Simulation summary

Formula & Space group & Case & Functional & Atomic volume [Å3/atom] \\
\hline
PdPt$_{4}$Ni$_{3}$ & I4/mmm & +1% biaxial strain parallel to (110) & PET-OMat-S (machine-learned potential) & 14 \\